Computed values

- monoclinic CuMg2O3 (001) (C2/m), Mg-terminated, with O beneath: DFT (r2SCAN) scalar surface stress ½ Tr f (positive if tensile) 1.5 N/m
- triclinic TiNbSbO6 (010) (P-1), O-terminated, with O and O beneath, from the bulk band edges: DFT (r2SCAN) electron affinity (EA) 4.74 eV
- monoclinic Sr3Ge2As4 (100) (P21/c), terminated by Sr (out of SrGe), with half a plane of As, Ge, 2 Sr, Ge (out of SrGe) and As beneath, from the bulk band edges: hybrid DFT (HSE06) ionization potential (IP) 2.09 eV
- Cs3AsS4 (Pnma), As vacancy: r2SCAN+rVV10 with HSE06 band edges E(2+/+) - E_VBM 0.12 eV, E_CBM - E(2+/+) 3.36 eV, E(+/-) - E_VBM 2.37 eV, E_CBM - E(+/-) 1.10 eV, E(-/3-) - E_VBM 3.35 eV, E_CBM - E(-/3-) 0.13 eV
- MnFe5 (Amm2), (001) surface, ending in Fe over Fe and Mn and, on the other side, ending in Fe over Fe, Fe and Mn: DFT (r2SCAN) γ_avg 2.40 J m⁻², mean tensile surface stress τ (in-plane average) 1.0 N/m
- rhombohedral ScWN3 (R3c), hydrogen in an interstitial position: DD-RSH-CAM E(+/0) - E_VBM 2.39 eV, E_CBM - E(+/0) 0.00 eV
- wurtzite GaN, complex of a tin-on-gallium substitution and an aluminum-on-gallium substitution: hybrid DFT (HSE06) pair binding energy (positive means attraction) for Fermi energy at the valence band edge 0.02 eV, pair binding energy (positive means attraction) for Fermi energy at mid-gap 0.02 eV, pair binding energy (positive means attraction) for Fermi energy at the conduction band edge 0.02 eV, pair binding energy (positive means attraction) for neutral defects 0.02 eV
- Tl3BSe3 (P21/m), Br on Se's site, site 4f at 0.25 0.58 0.17, in the growth that favours it most: r2SCAN+rVV10 with HSE06 band edges formation energy E_f of the defect with charge +1 for a Fermi level at the top of the valence band 0.49 eV, formation energy E_f of the defect with charge 0 for a Fermi level at the top of the valence band 1.72 eV
- sphalerite ZnTe, complex of the tellurium vacancy and an aluminum-on-zinc substitution: hybrid DFT (HSE06) (remark: the host may rearrange around Al_Zn–v_Te(0); Al_Zn–v_Te can rearrange into a lower defect; v_Te can rearrange into a lower defect) pair binding energy (positive means attraction) for neutral defects 0.77 eV
- α-quartz SiO2, interstitial hydrogen (H_i) diffusion, charge state +1: RPA+ on HSE06's orbitals (remark: this method missed its lab check) [0 0 1] migration barrier 0.40 eV
- tetragonal TbCo2Si2 (001) (I4/mmm), Si-terminated, with 2 Co beneath: DFT (r2SCAN) WF 4.67 eV
- Sr3P6O6N8 (P-3), interstitial N: r2SCAN with HSE06 band edges (remark: further charges may be stable) ZPL energy for electron capture by the +1 charge state 4.15 eV, relaxation energy for electron capture in charge state +1 1.55 eV, luminescence peak if a centre of charge +1 captures an electron radiatively 2.59 eV, PL band width W(300 K) for electron capture by the +1 state 0.95 eV